First-principles data

Within GGA-PBEsol, ordered Mg₀.₈Zn₀.₂O (I4/mmm, no. 139) is found to have a θD from elastic constants of 803.7 K. SrSe (R3m, no. 160) was studied in TM, where its calculated electronic band gap equals 2.28 eV. As measured, SrSe (NaCl structure, Fm-3m) has a band gap of 3.81 eV (2 K, indirect, X-Gamma). Within GGA-PBEsol, MgCdTe2 (P-4m2) (-1.5% biaxial strain in the (001) plane) is found to have a volume per atom of 33.5 Å^3/atom. As₂Se₃ (P-3m1, no. 164) was studied in HSE06+D3, where its calculated Eg^dir equals 1.026 eV. In the lab, As2Se3 (phase not stated) shows a smallest direct gap of 2.2 eV (single crystal, optical absorption and photoconduction).